Computed values

a-In–Ga–Zn–O with cation ratio In:Ga:Zn = 2:1:3, Zn atom (bonded to 4 O; 3.52 Å from the defect) at interstitial H (charge -1; as H on metal; nearest metals Zn at 1.6 Å, In at 1.9 Å, In at 3.1 Å, In at 3.3 Å and Zn at 3.5 Å) by HSE06 on r2SCAN geometries (remark: such values missed their lab check; a learned potential made the glass; usually not the lowest form at this charge) -> nuclear quadrupole coupling constant C_Q of ⁶⁷Zn 21.3 MHz
amorphous Ga-Zn-O with Ga:Zn = 1:5, Zn atom (bonded to 4 O at 1.87 to 2.34 Å), quenched structure 3, no defects by r2SCAN with semicore states (remark: such values missed their lab check; a learned potential made the glass) -> nuclear quadrupole coupling constant C_Q of ⁶⁷Zn 39.0 MHz
amorphous In-Zn-O with In:Zn = 1:2, Zn atom (bonded to 4 O; 2.97 Å from the defect) at interstitial H (charge -1; as a hydroxyl; nearest metals Zn at 2.3 Å, Zn at 2.4 Å, In at 2.8 Å, Zn at 3.0 Å and In at 3.0 Å) by LAK on r2SCAN geometries (remark: such values missed their lab check; a learned potential made the glass; it may ionize in a larger cell; metals trap two of the electrons, and in HSE06 such forms are almost never as stable as charge +1) -> nuclear quadrupole coupling constant C_Q of ⁶⁷Zn 28.2 MHz
a-In–Ga–Zn–O with cation ratio In:Ga:Zn = 3:1:2, Zn atom (bonded to 5 O; 3.76 Å from the defect) at an O vacancy with one H 2.0 Å away (charge -1; as H on metal; the missing O was bonded to 3 In; the metals nearest to the vacant site are In at 1.7 Å, In at 1.7 Å, In at 2.2 Å, Ga at 3.6 Å and Ga at 3.6 Å) by LAK on r2SCAN geometries (remark: such values missed their lab check; a learned potential made the glass; metals trap two of the electrons, and in HSE06 such forms are almost never as stable as charge +1) -> nuclear quadrupole coupling constant C_Q of ⁶⁷Zn 12.4 MHz
amorphous Ga-Zn-O with Ga:Zn = 1:1, Zn atom (bonded to 4 O; 3.64 Å from the defect) at an O vacancy (charge 0; the missing O was bonded to 2 Ga and 1 Zn; nearest metals Ga at 1.2 Å, Ga at 1.7 Å, Zn at 2.7 Å, Ga at 3.1 Å and Zn at 3.3 Å) by LAK on r2SCAN geometries (remark: such values missed their lab check; a learned potential made the glass) -> nuclear quadrupole coupling constant C_Q of ⁶⁷Zn 24.6 MHz
amorphous In-Zn-O with In:Zn = 1:3, Zn atom (bonded to 4 O; 2.79 Å from the defect) at an O vacancy with one H 3.2 Å away (charge -1; as H on metal; the missing O was bonded to 4 Zn; the metals nearest to the vacant site are Zn at 1.5 Å, Zn at 1.6 Å, Zn at 2.0 Å, Zn at 2.7 Å and Zn at 3.2 Å) by LAK on r2SCAN geometries (remark: such values missed their lab check; a learned potential made the glass; it may ionize in a larger cell; metals trap two of the electrons, and in HSE06 such forms are almost never as stable as charge +1) -> nuclear quadrupole coupling constant C_Q of ⁶⁷Zn 28.7 MHz
a-In–Ga–Zn–O with cation ratio In:Ga:Zn = 3:2:1, Zn atom (bonded to 4 O at 1.88 to 2.16 Å), quenched structure 4, no defects by r2SCAN with semicore states (remark: such values missed their lab check; a learned potential made the glass) -> nuclear quadrupole coupling constant C_Q of ⁶⁷Zn 31.4 MHz
amorphous Ga-Zn oxide (Ga:Zn = 1:2), Zn atom (bonded to 4 O; 2.72 Å from the defect) at interstitial H (charge -1; as H on metal; nearest metals Zn at 1.6 Å, Zn at 1.7 Å, Zn at 2.0 Å, Zn at 2.7 Å and Zn at 3.4 Å) by DFT-r2SCAN (remark: such values missed their lab check; a learned potential made the glass; usually not the lowest form at this charge) -> nuclear quadrupole coupling constant C_Q of ⁶⁷Zn -33.2 MHz, electric field gradient asymmetry parameter 0.86